First-principles data

Crystal  Symmetry  System  Functional  Remark  Result
AuPd₃Te₈  C2/m  -  DFT (PBEsol)  -  density of states within about 0.4 eV of the Fermi energy 0.486 states/eV per atom
NiCo₃Si₂  Pmn2₁  palladium replacing cobalt (Pd_Co) (site 2 of 3), sublattice concentration 1/12  HISS  doubtful: the cells may be in different spin or electronic states, so their differences needn't come from the stated change  density of states within about 0.4 eV of the Fermi energy 0.233 states/eV per atom; spin polarization near the Fermi level -5.04 %; total spin moment per cell 12.51 Bohr magnetons; max. atomic spin moment m_s 1.496 Bohr magnetons
Hf4Zr3N7  C2/m  neutral O interstitial, 42-atom cell  DFT (PBEsol)  -  density of states within about 0.4 eV of the Fermi energy 0.292 states/eV per atom
La2Zn2Al3  Cmcm  Y substituting for La (12-fold site), 25% Y  DFT (PBEsol)  -  density of states within about 0.4 eV of the Fermi energy 0.572 states/eV per atom
Ga₂NiCo₂IrFe₂  P4̄m2  germanium replacing nickel (Ge_Ni), sublattice concentration 1/4  DFT (PBEsol)  -  density of states within about 0.4 eV of the Fermi energy 0.828 states/eV per atom; spin polarization near the Fermi level -48.30 %; total spin moment per cell 34.95 Bohr magnetons; max. atomic spin moment m_s 2.852 Bohr magnetons
CuBaSi  P2₁3  -  SOGGA11  -  density of states within about 0.4 eV of the Fermi energy 0.549 states/eV per atom
Ni₃CoFe₄B₄  Amm2  -  DFT (PBEsol)  -  density of states within about 0.4 eV of the Fermi energy 0.908 states/eV per atom; spin polarization near the Fermi level -23.79 %; max. atomic spin moment m_s 1.672 Bohr magnetons
LuFe4Al8  I4/mmm  neutral Al vacancy (12-fold site), 26-atom cell  optB88-vdW  -  density of states within about 0.4 eV of the Fermi energy 0.642 states/eV per atom; spin polarization near the Fermi level -23.90 %; total spin moment per cell 10.36 Bohr magnetons; max. atomic spin moment m_s 1.435 Bohr magnetons
Bi₃Zr₄  I4̄3d  cadmium replacing bismuth (Cd_Bi), sublattice concentration 1/12  DFT (PBEsol)  -  density of states within about 0.4 eV of the Fermi energy 0.749 states/eV per atom
IrFe₃Sr₄Si₄  P4̄m2  neutral iron vacancy (V_Fe) (site 3 of 3), periodic cell with 24 atoms  SOGGA  -  density of states within about 0.4 eV of the Fermi energy 0.822 states/eV per atom
Hf3Ni2Si4  C2/m  -  HSE06 hybrid DFT  -  density of states within about 0.4 eV of the Fermi energy 0.263 states/eV per atom
Nb6WAl  Pm-3  -  HSE06 hybrid DFT  -  density of states within about 0.4 eV of the Fermi energy 0.642 states/eV per atom
Nb₂Ta₄C₃  P31m  -  r²SCAN+SOC  -  density of states within about 0.4 eV of the Fermi energy 0.261 states/eV per atom
ZrHfGe₂As₂  P4mm  phosphorus replacing arsenic (P_As) (5-fold site), sublattice concentration 1/8  r²SCAN+rVV10+SOC  -  density of states within about 0.4 eV of the Fermi energy 0.303 states/eV per atom
TiTl₂LiCl₆  R3̄  -  MS-B86bl  doubtful: the run may have ended in a false, metastable or unconverged electronic or spin state  density of states within about 0.4 eV of the Fermi energy 0.403 states/eV per atom
Pt₄Th₃  R3̄  neutral platinum vacancy (V_Pt) (site 3 of 3), periodic cell with 28 atoms  HSE06 hybrid DFT  -  density of states within about 0.4 eV of the Fermi energy 0.526 states/eV per atom
Mg2YAu  F-43m  -  HSE06 hybrid DFT  -  density of states within about 0.4 eV of the Fermi energy 0.397 states/eV per atom
NbHf₂Sb  P4/mmm  tantalum replacing niobium (Ta_Nb), sublattice concentration 1/8  HSE06 hybrid DFT  -  density of states within about 0.4 eV of the Fermi energy 0.497 states/eV per atom
tetragonal diplatinum silicide  -  gallium replacing platinum (Ga_Pt), x_Ga = 3.12%  HSE06 hybrid DFT  -  density of states within about 0.4 eV of the Fermi energy 0.239 states/eV per atom
Hf₅Sc₃N₈  R3̄m  -  mBEEF  -  density of states within about 0.4 eV of the Fermi energy 0.249 states/eV per atom
Ni₂Co₇Fe  P1̄  -  vdW-DF-C09  -  density of states within about 0.4 eV of the Fermi energy 1.151 states/eV per atom; spin polarization near the Fermi level -56.26 %; max. atomic spin moment m_s 2.556 Bohr magnetons
Yb3Pt4  R-3  -  TPSS  -  density of states within about 0.4 eV of the Fermi energy 0.447 states/eV per atom
In5Sn2Bi4  P2/m  neutral Sn vacancy, 33-atom cell  HISS  doubtful  density of states within about 0.4 eV of the Fermi energy 0.407 states/eV per atom
Al₄MgCa  F4̄3m  yttrium replacing calcium (Y_Ca), sublattice concentration 1/8  vdW-DF-cx  doubtful  density of states within about 0.4 eV of the Fermi energy 0.548 states/eV per atom
Zr₂N₂Te  P3̄m1  hafnium replacing zirconium (Hf_Zr), sublattice concentration 1/12  r2SCAN meta-GGA  -  density of states within about 0.4 eV of the Fermi energy 0.105 states/eV per atom
Y6ZnSe5  C2/m  neutral Se vacancy (site 2 of 3), 36-atom cell  DFT (PBEsol)  -  density of states within about 0.4 eV of the Fermi energy 0.437 states/eV per atom
ZnRh₉W₂  P4/mmm  -  HSE06 hybrid DFT  -  density of states within about 0.4 eV of the Fermi energy 0.479 states/eV per atom
ThSiSe  I4/mmm  antimony replacing silicon (Sb_Si), sublattice concentration 1/10  GAM  -  density of states within about 0.4 eV of the Fermi energy 0.265 states/eV per atom
SnGeSi₆  P3m1  arsenic replacing germanium (As_Ge), sublattice concentration 1/4  DFT (PBEsol)  -  density of states within about 0.4 eV of the Fermi energy 0.178 states/eV per atom
Ti₅Se₄  I4/m  lanthanum replacing titanium (La_Ti) (7-fold site), x_La = 20%  DFT-LDA  -  density of states within about 0.4 eV of the Fermi energy 0.944 states/eV per atom
RhCoAl2  Fm-3m  neutral Rh-on-Co antisite, 32-atom cell  r2SCAN meta-GGA  doubtful  density of states within about 0.4 eV of the Fermi energy 0.352 states/eV per atom
InV₃C₂  P6₃/mmc  -  r2SCAN meta-GGA  -  density of states within about 0.4 eV of the Fermi energy 0.610 states/eV per atom